Compound  Space group  Functional  Mean Tl Bader volume [Å³]  Mean F Bader volume [Å³]
TlF3  Im-3  r2SCAN  15.1  16.7